{"formula": "hexagonal Al3Ca", "sg": "P63/mmc", "case": "(0001)-oriented surface", "xc": "r²SCAN", "work function [eV]": 2.83}
{"formula": "tetragonal In3LiAs2Te2", "sg": "P-4m2", "xc": "r2SCAN+rVV10", "average volume per atom [Å³/atom]": 30.2}
{"formula": "GaOF", "sg": "Pmmn", "case": "(001) surface", "xc": "r2SCAN+rVV10", "semilocal ionisation potential IP = E_vac − EV [eV]": 8.33, "depth of the conduction band minimum below the vacuum level in semilocal DFT [eV]": 4.77}
{"formula": "rhombohedral Cu4CsP2", "sg": "R-3m", "xc": "r²SCAN", "bulk modulus K [GPa]": 70}
{"formula": "Pb3Ti2O7", "sg": "Cmc21", "xc": "HSE06+D3", "magnetic moment [μB/atom]": 0.00}
{"formula": "tetragonal PaHoO4", "sg": "P42/mmc", "xc": "r²SCAN", "bulk modulus K [GPa]": 217}
{"formula": "orthorhombic Hf2ON2", "sg": "Ibca", "case": "(110)-oriented surface", "xc": "r²SCAN", "E_surf [J m⁻²]": 1.80}
{"formula": "rhombohedral InZn3Co12N3", "sg": "R3m", "xc": "r²SCAN", "bulk modulus K [GPa]": 192}